Computed values

crystal  system  functional  remark  indium-115 quadrupolar coupling C_Q [MHz]
amorphous InGaZnO4  In atom (bonded to 6 O; 3.59 Å from the defect) at an O vacancy (charge 0; the missing O was bonded to 2 Ga and 1 Zn; nearest metals Ga at 1.4 Å, Ga at 1.5 Å, Zn at 2.8 Å, In at 2.9 Å and In at 3.4 Å)  LAK on r2SCAN geometries  such values missed their lab check, which had only other elements; a learned potential made the glass; includes a lasting rearrangement of the glass; the sign means little, as η is near 1  171